amorphous SiO2 film surface with an areal OH density of 4.1/nm², reaction O-H* + MoO2Cl2 → O-MoO2Cl* + HCl at a full inhibitor layer of HCOOH (bound by HCOOH + OH* → CHO2* + H2O; 4.1 per nm²), less one molecule per cell,, 1.45 nm² cell
functional: r²SCAN+rVV10
remark: one patch of a glass that a learned potential made; the slab has a lower form
TS bond length of the reacting H–Cl pair: 1.46 angstrom
TS bond length of the reacting Mo–O pair: 2.14 angstrom
TS bond length of the reacting O–H pair: 1.35 angstrom
TS bond length of the reacting Mo–Cl pair: 2.73 angstrom